Computed values

Al3P2As (P3m1), +3.38% shear strain between [11-20] and [1-100] by PBE+D3 => calculated E_gap 1.13 eV
YSeH (P-6m2), +1.2% uniaxial strain along [11-20] by PBEsol => calculated E_gap 1.29 eV